GGA-PBEsol gives the (110) cubic Sc₂IrCo surface (Fm3̄m) (6.7 Å film) a largest spin moment on one atom of 0.000 μB. HSE gives Hg_Cd in trigonal CdZn₃Se₂Te₂ (P3m1) (1 in 4) (remark: doubtful: it includes the strain energy of another functional's geometry) a substitution energy of 0.71 eV. r2SCAN+SOC predicts that the (100) tetragonal Zr₂PtSi₂ surface (P4/mbm) (9.5 Å film) has a density of states within about 0.2 eV of the Fermi level of 0.470 states/eV per atom. r²SCAN predicts that a neutral H interstitial in CaMgTaN3 (P21/m) (24-atom cell) has a largest shift of a host atom of 0.248 Å. GGA-PBEsol gives In_Mg⁰ (site 3 of 5) in tetragonal Mg₁₄InBi (P4/mmm) (32-atom cell) a density of states within about 0.4 eV of the Fermi level of 0.417 states/eV per atom. HSE predicts that the (001) tetragonal Zr₂Nb surface (P4/nmm) (11.3 Å film) has a work function of 3.16 eV. GGA-PBEsol predicts that V_Sr⁰ in orthorhombic SrCa₂WN₄ (Pmn2₁) (32-atom cell) has a theoretical widest gap near the Fermi level of 2.741 eV and a theoretical gap between filled and empty levels of 0.000 eV. r²SCAN predicts that V_In⁰ in rhombohedral Sn₂In₃AuS₈ (R3m) (28-atom cell) has a mean outward shift of the defect site's first shell of neighbours of -0.035 Å and a largest shift of a host atom of 1.029 Å. optB88-vdW predicts that C_N (next to 1 Nb, 1 Ta and 4 Ti) in tetragonal Ti₂TaNbN₄ (I4/mmm) (1 in 20) (remark: doubtful: it includes the strain energy of another functional's geometry) has a substitution energy of 1.59 eV. PBEsol+DMFT predicts that V_Mo⁰ (site 1 of 7) in orthorhombic ordered W₀.₀₆₂₅Mo₀.₉₃₇₅ (Cmmm) (32-atom cell) has a largest lasting moment of a d shell in the paramagnet of 0.091 μB and a largest instantaneous moment of a d shell of 1.768 μB. r²SCAN gives the (101̄0) hexagonal V₂Fe₃Si surface (P6₃/mmc) (8.0 Å film) (remark: doubtful) a density of states within about 0.2 eV of the Fermi level of 0.791 states/eV per atom, a spin polarisation near the Fermi level of -19.50 % and a largest spin moment on one atom of 3.186 μB. HSE gives tetragonal Ni₄In₂SnBi₅ (P4̄2m) a formation energy of -0.03 eV/atom. optB88-vdW predicts that a neutral Ge vacancy (next to 3 Pd) in La2PdCuGe2 (P-6m2) (24-atom cell) (remark: doubtful: the cell's symmetry or starting geometry may have kept it from a lower structure) has a density of states within about 0.4 eV of the Fermi level of 0.558 states/eV per atom. SG4 gives Te_Se in tetragonal Co₂AuSe₄ (I4₁/amd) (1 in 16) a density of states within about 0.4 eV of the Fermi level of 0.456 states/eV per atom. r2SCAN+rVV10 predicts that trigonal W₈SiSe₁₅ (P3m1) has a theoretical widest gap near the Fermi level of 0.288 eV and a theoretical gap between filled and empty levels of 0.288 eV. LDA predicts that Zr3TiN4 (Cmmm) has a density of states within about 0.4 eV of the Fermi level of 0.371 states/eV per atom. optB88-vdW gives the (101̄0) hexagonal Mg₃Y₃CuSi₂ surface (P6̄2m) (18.5 Å film) a density of states within about 0.2 eV of the Fermi level of 0.411 states/eV per atom. r²SCAN gives F substituting for O (site 4 of 12) in BaPdI4O12 (P1) (8.33% F) (remark: doubtful: the result may have an error that comes from the set-up or the analysis) a largest spin moment on one atom of 0.157 μB. r2SCAN+SOC predicts that C14 Laves phase CaCd₂ has a theoretical band gap of 0.00 eV. r²SCAN gives orthorhombic NbTa₄Mo₄ (Imm2) a density of 13.18 g/cm³, a mean distance to the nearest neighbour of 2.747 Å, a lattice constant a of 3.213 Å, a lattice constant b of 9.657 Å, a lattice constant c of 9.753 Å and a mean distance from Mo to its 8 nearest neighbours of 2.769 Å. r²SCAN gives Ag substituting for Au in AuZnGe (F-43m) (1 in 8) a lattice constant a of 6.077 Å, a mean distance from the doped site to its 8 nearest neighbours of 2.637 Å and a change in volume per atom of 0.038 %. r²SCAN predicts that S_Te⁰ in orthorhombic Cd₂HgS₂Te (Imm2) (30-atom cell, from the pure elements) has a formation energy of -0.29 eV. MACE-MPA-0 (machine-learned potential) gives tetragonal Sr₂MgRhO₆ (I4/m) (remark: not the ground state) a lowest optical phonon at the zone centre (negative if imaginary) of 25.19 cm⁻¹. GGA-PBEsol gives V_Ga⁰ in tetragonal FeCoGa₂ (P4/mmm) (32-atom cell) a density of states within about 0.4 eV of the Fermi level of 0.841 states/eV per atom, a spin polarisation near the Fermi level of -27.25 % and a largest spin moment on one atom of 1.616 μB. SG4 gives the (112̄0) rhombohedral ordered Cs₀.₂Rb₀.₈I surface (R3̄m) (7.8 Å film) (remark: doubtful: it includes the strain energy of another functional's geometry) a surface energy of 0.15 J/m2. GGA-PBEsol gives the (110) tetragonal VRu₃Si₂ surface (P4/mmm) (4.1 Å film) a magnetic moment of 0.00 μB/atom. r²SCAN gives orthorhombic BaSrMg₂In₆ (C222) a formation energy of -0.47 eV/atom. HSE gives V_S⁰ in monoclinic CsAuSe₂S (C2/c) (30-atom cell, from the pure elements) a formation energy of 0.17 eV. vdW-DF3-opt2 predicts that tetragonal Pd₆ZnBi (P4/mmm) has a density of states within about 0.4 eV of the Fermi level of 0.674 states/eV per atom. GGA-PBEsol predicts that the (010) orthorhombic Tl₄InI₅ surface (Immm) (13.7 Å film) has an electron affinity of 2.98 eV. GGA-PBEsol predicts that V_Co⁰ (site 3 of 4) in trigonal Ta₃WCo₈ (P3m1) (36-atom cell) has a mean outward shift of the defect site's first shell of neighbours of -0.092 Å and a largest shift of a host atom of 0.152 Å. GGA-PBEsol predicts that monoclinic RuCo₂Ni₃Al₆ (P2/m) has a magnetic moment of 0.05 μB/atom.